Computed values

Task: estimate the HISS result for C_i defect near the interface of nitrided SiO2 on the (11-20) face of 4H-SiC (0.9 Å into the amorphous SiO2 from interface 2, bonded to 1 N at charge +2, bonded to 1 H + 1 O + 2 Si at charge -2) (remark: one site in one model; the defect moves or rebonds away from this site; the same calculation in HSE06 missed its lab check).
Answer: trap energy E_T − E_V for the 0/-1 transition, with E_V of 4H-SiC 3.18 eV